Task: estimate the TM result for tetragonal NbRh3In2 (space group P4/mmm).
Answer: mean density of states in a window of roughly ±0.4 eV centred on EF 0.548 states/eV per atom